Computed values

rev-vdW-DF2 gives an Au_5 cluster adsorbed on the α-cristobalite SiO2(101) surface at a coverage of 4.9 single silanols/nm² (unreacted adsorbed state) (remark: the same calculation in r2SCAN+rVV10 missed its lab check) an energy of the heaped or upright form less the flat-lying form of -0.11 eV.
RPBE gives a 5-atom Mo cluster on TiN(111), with a full layer of O in the places of the next N, and H on one O in three (unreacted adsorbed state) (remark: the same calculation in r2SCAN+rVV10 missed its lab check; rests on an intact structure that is metastable against reacting with the surface; an idealized termination) an energy of the heaped or upright form less the flat-lying form of -1.59 eV.
r2SCAN+rVV10 predicts that a 2-atom W cluster on bare α-Al2O3(0001) (unreacted with the surface) (remark: this method missed its lab check; the heaped form may be barely stable, or a saddle) has an energy of the heaped or upright form less the flat-lying form of 1.24 eV.